[r2SCAN+rVV10] 2H-WS2 (P63/mmc): calculated largest gap near EF = 1.087 eV, calculated gap between the highest occupied and lowest unoccupied levels = 1.087 eV; vs measured: band gap 1.4 eV (indirect, bulk)